DFT results

We ran PBEsol on monoclinic Ge₅C₇ (Cm) (-2.4% biaxial strain in the (001) plane) (remark: doubtful: the cell isn't fully relaxed) and found that its density of states N(E) averaged over approximately EF ± 0.4 eV is 0.233 states/eV per atom, its E_strained − E_unstrained is 11.37 meV per atom and its mean biaxial stress (tension positive) is -6.905 GPa.

When tetragonal Mo₃Nb₅ (P4/mmm) is calculated with SCAN (remark: doubtful: the k-mesh, or the interpolation on it, may be too coarse), the density of states N(E) averaged over approximately EF ± 0.2 eV is 0.802 states/eV per atom.

We ran HSE06 on monoclinic NaHSe (P2₁/m) (+2.25% shear strain between [001] and [010]) and found that its computed bandgap is 3.5 eV.

We ran DD-RSH-CAM+SOC on monoclinic TiZrThO₆ (Cm) (+1.6% uniaxial strain along [100]) and found that its computed minimum vertical band gap is 6.492 eV.

When trigonal Ga₃InN₃Sb (P3m1) is calculated with PET-MAD-S 1.6 (machine-learned potential) (remark: doubtful: the cell is unstable against strain in DFT), the elastic modulus C44 is 7.70 GPa and the Poisson's ratio νH in the Hill approximation is 0.334.

We ran PET-OMat-S (machine-learned potential) on cubic Cu₄P₆N₁₂O (I-43m) and found that its cell volume per atom is 11 Å³/atom.

When monoclinic Cu₂SiS₃ (Cc) (+1.5% biaxial strain in the (001) plane) is calculated with r2SCAN, the cell volume per atom is 18 Å³/atom.

When C9H11NO3 (P1) is calculated with TASK, the average electron effective mass is 2.79 m_0.

We ran PBEsol on Rb2AuBi (Cmcm) and found that its min. optical phonon freq. at Γ (imag. as negative) is 22.22 1/cm.

In the lab, unstrained Fe0.5Co0.5 (B2, Pm-3m) shows an ordered moment of 3 μB (for Fe, ordered alloy, approximate value, polarised neutron diffraction). When CsCl-type FeCo (-0.8% uniaxial strain along [001]) is calculated with HSE12s, the density of states N(E) averaged over approximately EF ± 0.2 eV is 0.117 states/eV per atom, the spin polarization near EF is 97.90 % and the highest spin moment of any atom is 3.449 μ_B.

When Nb3Si5C8 (P3m1) is calculated with PBEsol, the heat of formation is 0.1 eV atom⁻¹.

We ran PBEsol on tetragonal Au₁₂Mn₃Sc (P4/mmm) (remark: not the ground state) and found that its cell volume per atom is 17 Å³/atom.

We ran TPSSh on BaSr3SeTe3 (Amm2) (+2% biaxial strain in the (010) plane) and found that its computed minimum vertical band gap is 2.397 eV.

We ran PBEsol on tetragonal AlPd₄Mg₃ (I4/mmm) and found that its density of states N(E) averaged over approximately EF ± 0.2 eV is 0.406 states/eV per atom.

We ran r2SCAN+D3(BJ) on monoclinic C₂₈H₃₂CdO₉ (C2) (at 1.5 GPa) (remark: doubtful) and found that its maximum first-shell bond length around cadmium is 2.742 Å.

We ran PBEsol on orthorhombic CoIr₂Ta (Ama2) and found that its B0 is 325 GPa.

We ran PBEsol+SOC on MnFe2Al4 (R-3m) (remark: doubtful) and found that its magnetic moment is 0.0 Bohr magnetons per atom.

We ran HSEsol on Tl2ZnF4 (I4/mmm) (+1% biaxial strain in the (001) plane) and found that its threshold energy for strong absorption (10 per micrometer) is 5.072 eV, its R at 589 nm is 8.841 %, its n(589 nm) is 1.846, its extinction coefficient at 589 nm is 0.000, its n(193 nm) is 1.972 and its extinction coefficient at 193 nm is 1.133.

When monoclinic SnCuAgTe₃ (P2₁/m) is calculated with PBEsol, the cell volume per atom is 25 Å³/atom.

We ran PBEsol on tetragonal ReV₈ (I4/mmm) and found that its theoretical density is 8.380 g/cm^3, its average nearest-neighbour interatomic distance is 2.553 Å, its lattice constant a is 8.916 Å, its cell length c is 2.960 Å and its first-shell ⟨d⟩ at the V site is 2.679 Å.

We ran CHGNet 0.3.0 (machine-learned potential) on tetragonal Tl₃SeO₄F (I4/mcm) (-1.2% uniaxial strain along [001]) and found that its cell volume per atom is 20 Å³/atom.

We ran PBEsol on hexagonal Al₁₁InO₁₇ (P6₃/mmc) (+1% biaxial strain in the (10-10) plane) and found that its computed bandgap is 3.8 eV.

When tetragonal Ni₂LaC₄ (I4₁/amd) is calculated with rMS-RPBEl, the density of states N(E) averaged over approximately EF ± 0.4 eV is 0.353 states/eV per atom.

When RuCoNi2Si8 (R-3m) (at 6 GPa) is calculated with r2SCAN, the cell volume per atom is 13 Å³/atom.

When triclinic Ti₂Mg₂SrO₇ (P1) is calculated with rigid-ion Morse (force field), the θD^el is 625.9 K.

When triclinic C₁₂H₁₂Br₂Cl₂CuN₂ (P-1) is calculated with HSE06+D3(BJ), the heat of formation is -0.1 eV atom⁻¹.

When MoWO6 (P4mm) is calculated with r2SCAN, the cell volume per atom is 14 Å³/atom.

We ran mBEEF on tetragonal MnLi₂SiSe₄ (I-4) and found that its magnetic moment is 0.0 Bohr magnetons per atom.

We ran PBEsol+DMFT on rhombohedral Cu₂CoBa (R-3m) and found that its largest persistent d-electron local moment in the paramagnet is 1.161 μ_B, its largest instantaneous d-electron local moment is 1.626 μ_B and its mass enhancement m*/m is 3.435.

We ran PET-MAD-S 1.6 (machine-learned potential) on rhombohedral BeMg₅SSe₅ (R3) and found that its min. optical phonon freq. at Γ (imag. as negative) is 64.61 1/cm.

We ran WC on Si3GeC6 (Cm) (+2.4% uniaxial strain along [100]) and found that its computed bandgap is 0.2 eV.

When Mo4Ge3Sn (Amm2) (at 1 GPa) is calculated with PBEsol, the density of states N(E) averaged over approximately EF ± 0.2 eV is 0.815 states/eV per atom.